## CH3F adsorbed on bare TiN(100), coverage 0.86 per nm², intact
rev-vdW-DF2 results
remark: the program warned about an electronic state
minimum F-Ti distance between adsorbate F and surface Ti: 2.38 Å

## SF₆/C54-TiSi₂(001), clean surface, coverage 0.64 per nm², reacted: split into SF3 (on Si) and 3 × F (on Ti), 3 S-F bonds opened
rev-vdW-DF2 results
remark: the thin slab distorts; the surface is metastable, as it has a lower form
minimum F-Ti distance between adsorbate F and surface Ti: 1.80 Å